Computed values

Task: estimate the CCSD(T)//ωB97X-D3(BJ) result for SiCl₂(O₂CH)⁺ formation from gas-phase SiCl₃(O₂CH) (e⁻ + SiCl₃(O₂CH) → SiCl₂(O₂CH)⁺ + Cl + 2e⁻) (remark: not checked against measurements).
Answer: thermochemical threshold energy at 0 K 11.43 eV

Q: What does HSE06 + transition-state theory with r2SCAN prefactors give for H_i defect in amorphous In-Zn oxide, cation ratio In:Zn = 1:1 (162-atom supercell, sample 6) (remark: a learned potential made the glass; the activation energy is too high, to judge by measurements; the highest saddle's energy is only estimated)?
A: The log10 of the defect's diffusivity in cm²/s (charge +1, at 100 °C) is -15.9, the log10 of the defect's diffusivity in cm²/s (charge +1, at 200 °C) is -12.9, the log10 of the defect's diffusivity in cm²/s (charge +1, at 300 °C) is -11.1 and the log10 of the defect's diffusivity in cm²/s (charge +1, at 400 °C) is -9.9.